First-principles data

Ca2CdSi (space group Fm-3m, cubic) was studied in PBEsol, where its elastic constant C44 equals 38.21 GPa, its Drude plasma energy ħω_p averaged over directions equals 2.980 eV, its direction-averaged ρλ equals 30.05 10⁻¹⁶ Ω m², its Hill-averaged Poisson ratio equals 0.230, its longitudinal sound speed in the polycrystalline material equals 4.676 km s⁻¹ and its polycrystalline shear wave velocity equals 2.768 km s⁻¹.
NiIn2 (space group Fm-3m, cubic) (+2% biaxial strain in the (001) plane, other dimensions held) was studied in WC (remark: without LO-TO splitting), where its ω_max(Γ) equals 159 cm⁻¹.